Computed values

| compound | symmetry | case | functional | remark | result |
|---|---|---|---|---|---|
| (010)-oriented GaAlNSb surface | Cc, monoclinic | film 7.5 angstroms in thickness | MS1 | - | CBM depth below vacuum 3.73 eV |
| Ti₂Al₃ | - | (100) thin film, film thickness ~8 Å, {110}-oriented with respect to the parent cubic axes, Si in place of the outermost Al | HISS | - | electron work function 3.88 eV |
| (112̄0)-oriented InAlAs₂ surface | P3m1, trigonal | film 8.3 angstroms in thickness | DFT-r2SCAN | - | surface formation energy 0.58 J m-2 |
| ZnAu2F8 | P21/c | - | PBE0 | - | computed width of the largest electronic gap close to E_F 4.687 eV; computed occupied-unoccupied gap 4.687 eV |
| α-elemental tin | - | substitutional Fe, 6.25% Fe doping | DFT-PBEsol | doubtful | electron spin polarization in an energy window around E_F -30.83 % |
| Lu₄NiGa₁₂ | Im3̄m, cubic | Hf incorporated on the Lu sublattice, substituted fraction x = 1/8 | DFT-HSE06 | - | electronic DOS in a window of about ±0.4 eV centered on the Fermi energy 0.238 states/eV per atom |
| (100)-oriented alpha-vanadia surface | Pmmn, orthorhombic | film 8.8 angstroms in thickness | vdW-DF3-opt2 | doubtful: it includes the strain energy of another functional's geometry | surface formation energy 0.79 J m-2 |
| AuCoF₆ | P1̄, triclinic | freestanding sheet, 3-layer | r2SCAN+rVV10 | - | largest local magnetic moment (spin contribution) 3.035 Bohr magnetons |